DFT results

With PBE0-D3(BJ)//ωB97X-D3(BJ), we obtain for the gas-phase reaction CH3C(O)OH + SiF(OSiH3)3 → HF + Si(OSiH3)3(OC(O)(CH3)) (second reactant: a molecular model of a fluoride; surface modeled: silica) (remark: not checked against measurements) a singlet TS enthalpy relative to isolated reactants (T = 298 K) of 44.0 kJ mol⁻¹. With CCSD(T)//PBE0-D3(BJ), we obtain for the gas-phase reaction GeH3F → GeH2 + HF (remark: not checked against measurements) a one-step enthalpic barrier at 298 K of 258.2 kJ mol⁻¹.